According to r2SCAN+rVV10, Zn/Si co-doped zinc-blende Al0.67Sc0.33N (4.17% Zn and 4.17% Si, as fractions of cation sites) (σ = 0, single SQS configuration, Al28Sc16Si2Zn2N48) has a CN_eff(Si) of 4.0, an average first-shell bond length of Si of 1.785 Å, a CN_eff(N) of 3.8 and an average first-shell bond length of N of 1.942 Å.